CuCoP₂O₇ (P1, No. 1) / r²SCAN+U and HSE06 / electronic permittivity: 3.11 / ionic permittivity: 7.30 / refractive index: 1.76 / birefringence: 0.087 / reflectance below the gap: 0.076 / electronic polarisability: 11.9 Å³ per formula unit